DFT results

r2SCAN+rVV10 run on CdS [P63mc], (10-10) surface, ending in half a plane of Cd2S2 over CdS finished: E − E_VBM of occupied surface states = 0.12 eV, average surface stress (fxx + fyy)/2 (positive in tension) = 0.2 N/m
DFT (r2SCAN) run on (0001)-oriented Ru2CaO6 surface [P-31m, no. 162], terminated by half a layer of Ca, with 3 O beneath finished: E − E_VBM of occupied surface states = 0.22 eV, average surface stress (fxx + fyy)/2 (positive in tension) = -2.9 N/m
r2SCAN+U run on (010)-oriented V2Ni2O7 surface [P21/c, no. 14], terminated by O (out of Ni2O5), with V, O, Ni2O4 (out of Ni2O5) and O beneath finished: E − E_VBM of occupied surface states = 0.16 eV, average surface stress (fxx + fyy)/2 (positive in tension) = 0.6 N/m
DFT (r2SCAN) run on (010)-oriented PrSO4Cl surface [P21/c, no. 14], terminated by O (out of SO2), with Cl, SO (out of SO2), O, O, Pr, Pr, O, O and SO2 beneath (remark: 4f levels left out) finished: E − E_VBM of occupied surface states = 0.79 eV, average surface stress (fxx + fyy)/2 (positive in tension) = 1.4 N/m